With rev-vdW-DF2, we obtain for an ordered monolayer of the phosphonic acid C11H25O3P (R-PO(OH)2 → RPO3H* + ½ H2, R = undecyl) on clean Co(0001) (surface density 3.81 molecules per nm², 1 in each cell) (remark: not checked against measurements) a grafting energy per molecule from the vapour onto the ungrafted surface (favourable when negative) of -2.47 eV, an energy change per unit area on reaction of the gas with the uncoated surface (negative if energy is released) of -9.4 eV/nm² and a work function of the bare surface of 5.22 eV.
Calculations on an ordered monolayer of the carboxylic acid C12H24O2 (R-COOH → RCOO* + ½ H2, R = undecyl) on clean Cu(100) (surface density 3.94 molecules per nm², 1 in each cell) with optB88-vdW on rev-vdW-DF2 geometries (remark: not checked against measurements) yield a grafting energy per molecule from the vapour onto the ungrafted surface (favourable when negative) of -2.26 eV.
With BEEF-vdW on rev-vdW-DF2 geometries, we obtain for an ordered monolayer of the carboxylic acid C9H18O2 (R-COOH → RCOO* + H*, R = octyl, H* on a surface anion) on clean monoclinic HfO₂(1̄11) (surface density 2.29 molecules per nm², 1 in each cell) (remark: not checked against measurements) a grafting energy per molecule from the vapour onto the ungrafted surface (favourable when negative) of -2.44 eV.
Calculations on an ordered monolayer of the sulfonic acid C8H18O3S (R-SO3H → RSO3* + H*, R = octyl, H* on a surface anion) on alpha-phase Al₂O₃ with a clean exposed (0001) plane (surface density 2.56 molecules per nm², 1 in each cell) with BEEF-vdW on rev-vdW-DF2 geometries (remark: not checked against measurements) yield a grafting energy per molecule from the vapour onto the ungrafted surface (favourable when negative) of -3.20 eV.
Calculations on an ordered monolayer of the thiol C7H8S (R-SH → RS* + ½ H2, R = benzyl) on clean Ru(0001) (surface density 3.17 molecules per nm², 1 in each cell) with optB88-vdW on rev-vdW-DF2 geometries (remark: not checked against measurements) yield a grafting energy per molecule from the vapour onto the ungrafted surface (favourable when negative) of -2.65 eV.
With rev-vdW-DF2, we obtain for an ordered monolayer of the carboxylic acid C13H26O2 (R-COOH → RCOO* + ½ H2, R = dodecyl) on clean Mo(110) (surface density 4.09 molecules per nm², 2 in each cell) (remark: not checked against measurements; a carboxylate has bent over, and binds through its carbon too) a grafting energy per molecule from the vapour onto the ungrafted surface (favourable when negative) of -3.25 eV and an energy change per unit area on reaction of the gas with the uncoated surface (negative if energy is released) of -13.3 eV/nm².
With rev-vdW-DF2, we obtain for an ordered monolayer of the thiol C11H24OS (R-SH → RS* + H*, R = 11-hydroxyundecyl, H* on a surface anion) on bare monoclinic WO3(001) (3.69 molecules per nm², 2 per cell) (remark: not checked against measurements; protons moved, so the layer isn't quite the equation's product) a grafting energy per molecule from the vapour onto the ungrafted surface (favourable when negative) of -1.92 eV and an energy change per unit area on reaction of the gas with the uncoated surface (negative if energy is released) of -7.1 eV/nm².
Calculations on an ordered monolayer of the thiol C4H10S (R-SH → RS* + ½ H2, R = butyl) on clean Au(111) (surface density 4.58 molecules per nm², 1 in each cell) with r2SCAN+rVV10 on rev-vdW-DF2 geometries (remark: not checked against measurements; without the metal adatoms that real thiolates bind; without the herringbone reconstruction) yield a grafting energy per molecule from the vapour onto the ungrafted surface (favourable when negative) of -0.90 eV.
Calculations on an ordered monolayer of the aminosilane C15H35NOSi (O-H* + R-SiMe2(NMe2) → O-SiMe2R* + HNMe2, R = 11-hydroxyundecyl) on (0001) plane of low quartz (α-SiO₂) with a silanol number of 9.7 OH/nm² (all geminal) (surface density 2.44 molecules per nm², 2 in each cell) with BEEF-vdW on rev-vdW-DF2 geometries (remark: not checked against measurements) yield a grafting energy per molecule from the vapour onto the ungrafted surface (favourable when negative) of -1.20 eV.